First-principles data

We ran HSE06 on r²SCAN geometries on an O atom (neighbours Zn at 1.96 Å (which has 4 O), In at 2.04 Å (6 O), In at 2.09 Å (6 O); 2.54 Å from the defect) at interstitial H (charge -1; as H on metal; nearest metals Ga at 1.7 Å, Zn at 1.8 Å, Ga at 2.5 Å, In at 2.9 Å and In at 3.2 Å) in a-InGaZnO4 (cooling rate 3 K/ps) (remark: such values missed their lab check; a learned potential made the glass; usually not the lowest form at this charge) and found that its ¹⁷O C_Q is 4.65 MHz and its electric-field-gradient (EFG) asymmetry η is 0.34.

We ran DFT-r2SCAN on an O atom (bonded to 3 In and 1 Zn; 2.56 Å from the defect) at an O vacancy holding one H (charge -1; as H on metal; the missing O was bonded to 3 In and 1 Zn; nearest metals In at 1.9 Å, In at 2.2 Å, In at 2.2 Å, In at 2.4 Å and Zn at 2.9 Å) in amorphous oxide with a metal composition of In:Ga:Zn = 4:2:3 (remark: such values missed their lab check; a learned potential made the glass; it may ionize in a larger cell; metals trap two of the electrons, and in HSE06 such forms are almost never as stable as charge +1; the sign means little, as η is near 1) and found that its ¹⁷O C_Q is -3.10 MHz and its electric-field-gradient (EFG) asymmetry η is 0.91.

We ran HSE06 on r²SCAN geometries on an O atom (bonded to 4 In; 3.22 Å from the defect) at an O vacancy (charge 0; the missing O was bonded to 1 In and 3 Zn; nearest metals In at 1.2 Å, Zn at 2.0 Å, Zn at 2.4 Å, Zn at 2.8 Å and Zn at 3.3 Å) in amorphous oxide with a metal composition of In:Ga:Zn = 3:1:1 (remark: such values missed their lab check; a learned potential made the glass) and found that its ¹⁷O C_Q is -1.67 MHz.

We ran DFT-r2SCAN on an O atom (bonded to 3 In at 2.07 to 2.14 Å) in amorphous-phase In2O3 (defect-free, quenched sample 2) (remark: such values missed their lab check; a learned potential made the glass) and found that its ¹⁷O C_Q is 4.70 MHz and its electric-field-gradient (EFG) asymmetry η is 0.39.